Computed values

r²SCAN gives tetragonal AlNiTi2 (space group #139) a cell parameter a of 4.140 angstrom, a lattice parameter c of 13.54 angstrom, a mass per unit volume of 5.191 g cm⁻³, an average nearest-neighbour interatomic distance of 2.597 angstrom and a shortest interatomic distance d_min of 2.515 angstrom.
r²SCAN predicts that tetragonal CoTa5W4 (space group #123) has a cell parameter a of 3.205 angstrom, a lattice parameter c of 15.86 angstrom, a mass per unit volume of 17.32 g cm⁻³, an average nearest-neighbour interatomic distance of 2.757 angstrom and a mean nearest-neighbour (NN) distance of cobalt for a coordination number of 8 of 2.707 angstrom.
HSE06 predicts that hydrogen substituting for fluorine (HF) (4-fold site) in rhombohedral AgF6Na2Sc (space group #146) (1 in 24) has a cell parameter a of 5.760 angstrom, a lattice parameter c of 15.38 angstrom, an avg. dopant–NN distance (4 neighbors) of 2.170 angstrom and a ΔV_atom/V_atom of 0.192 %.
HSE06 predicts that silicon substituting for carbon (SiC) (site 2 of 2) in barytocalcite BaC2CaO6 (1 in 8) has a cell parameter a of 6.645 angstrom, a b of 5.384 angstrom, a lattice parameter c of 7.846 angstrom and a ΔV_atom/V_atom of 0.108 %.
r²SCAN predicts that Au substituting for Al in Ti3AlC2 (space group P63/mmc) (12.5% Au) has a cell parameter a of 3.067 angstrom, a lattice parameter c of 18.68 angstrom, an avg. dopant–NN distance (12 neighbors) of 2.988 angstrom and a ΔV_atom/V_atom of 0.076 %.
r²SCAN gives ruthenium substituting for iridium (RuIr) (next to 12 Ir) in cubic Ir7Nb (space group #225) (1 in 28) a cell parameter a of 7.741 angstrom, an avg. dopant–NN distance (12 neighbors) of 2.727 angstrom and a ΔV_atom/V_atom of -0.150 %.
r²SCAN predicts that aluminum substituting for tin (AlSn) (next to 1 Pt and 1 Sn) in triclinic PtSn3Sr3 (space group #2) (1 in 12) has a cell parameter a of 4.813 angstrom, a b of 6.395 angstrom, a lattice parameter c of 15.06 angstrom, an avg. dopant–NN distance (2 neighbors) of 2.659 angstrom and a ΔV_atom/V_atom of -0.304 %.
r²SCAN predicts that cubic N4ScZr3 (space group #221) has a cell parameter a of 4.567 angstrom, a mass per unit volume of 6.530 g cm⁻³, an average nearest-neighbour interatomic distance of 2.284 angstrom and a mean nearest-neighbour (NN) distance of zirconium for a coordination number of 6 of 2.284 angstrom.
r²SCAN predicts that mercury substituting for gallium (HgGa) in tetragonal GaInO6W (space group #113) (1 in 4) has a cell parameter a of 4.735 angstrom, a lattice parameter c of 9.372 angstrom, an avg. dopant–NN distance (6 neighbors) of 2.223 angstrom and a ΔV_atom/V_atom of 3.244 %.
r²SCAN predicts that Nb3WC4 (space group R-3m) has a cell parameter a of 3.148 angstrom, a lattice parameter c of 30.81 angstrom, a mass per unit volume of 9.622 g cm⁻³, an average nearest-neighbour interatomic distance of 2.213 angstrom and a shortest interatomic distance d_min of 2.189 angstrom.
r²SCAN predicts that Ca2SnBi4 (space group I4/mmm) has a cell parameter a of 6.854 angstrom and a lattice parameter c of 9.603 angstrom.
HSE06 gives nitrogen substituting for oxygen (NO) (next to 2 H) in monoclinic FeH2O5P (space group #15) (10% N) (remark: not the ground state) a cell parameter a of 6.761 angstrom, a b of 7.860 angstrom, a lattice parameter c of 7.400 angstrom, an avg. dopant–NN distance (2 neighbors) of 1.038 angstrom and a ΔV_atom/V_atom of -0.342 %.
r²SCAN predicts that tetragonal AsLaNiRhSn (space group #129) has a cell parameter a of 4.322 angstrom and a lattice parameter c of 10.35 angstrom.
HSE06 gives arsenic substituting for nitrogen (AsN) in triclinic La5NO2S4 (space group #2) (1 in 4) a cell parameter a of 4.136 angstrom, a b of 8.249 angstrom, a lattice parameter c of 16.70 angstrom, an avg. dopant–NN distance (4 neighbors) of 2.749 angstrom and a ΔV_atom/V_atom of 2.692 %.
r²SCAN predicts that Mo20B11C (space group C222) has a cell parameter a of 8.291 angstrom, a b of 10.88 angstrom and a lattice parameter c of 8.295 angstrom.
HSE06 gives mercury substituting for zinc (HgZn) in orthorhombic Mg2SSe2Zn (space group #36) (1 in 8) a cell parameter a of 12.39 angstrom, a b of 7.105 angstrom, a lattice parameter c of 6.623 angstrom, an avg. dopant–NN distance (4 neighbors) of 2.598 angstrom and a ΔV_atom/V_atom of 1.050 %.
r²SCAN predicts that tantalum substituting for lanthanum (TaLa) in T′-CuLa2O4 (space group #139) (1 in 10) has a cell parameter a of 3.993 angstrom, a lattice parameter c of 12.38 angstrom, an avg. dopant–NN distance (4 neighbors) of 1.987 angstrom and a ΔV_atom/V_atom of -1.944 %.
r²SCAN gives phosphorus substituting for sulfur (PS) (next to 4 Cd) in orthorhombic CdS2Zn (space group #25) (1 in 12) a cell parameter a of 3.924 angstrom, a b of 12.14 angstrom, a lattice parameter c of 5.619 angstrom, an avg. dopant–NN distance (4 neighbors) of 2.497 angstrom and a ΔV_atom/V_atom of 0.000 %.
r²SCAN predicts that molybdenum substituting for aluminum (MoAl) in CsCl-type AlIr (1 in 16) has a cell parameter a of 3.007 angstrom, an avg. dopant–NN distance (8 neighbors) of 2.649 angstrom and a ΔV_atom/V_atom of 1.422 %.
r²SCAN predicts that Ir substituting for Co in FeCoPd6 (space group P4/mmm) (1 in 4) has a cell parameter a of 3.857 angstrom, a lattice parameter c of 7.755 angstrom, an avg. dopant–NN distance (12 neighbors) of 2.745 angstrom and a ΔV_atom/V_atom of 0.368 %.
r²SCAN predicts that tetragonal AlCuSe4Sn (space group #82) has a cell parameter a of 5.609 angstrom and a lattice parameter c of 11.19 angstrom.
r²SCAN gives tetragonal Ga2NiRhSr (space group #119) a cell parameter a of 4.158 angstrom and a lattice parameter c of 10.79 angstrom.
HSE06 predicts that nitrogen substituting for oxygen (NO) (6-fold site) in trigonal Ac2O3 (space group #164) (1 in 27) has a cell parameter a of 4.082 angstrom, a lattice parameter c of 6.335 angstrom, an avg. dopant–NN distance (6 neighbors) of 2.848 angstrom and a ΔV_atom/V_atom of 0.478 %.
PBEsol gives tetragonal scheelite BiO4V a cell parameter a of 5.107 angstrom and a lattice parameter c of 11.58 angstrom. As measured, it has a = 5.147, c = 11.722 Å (tetragonal scheelite type).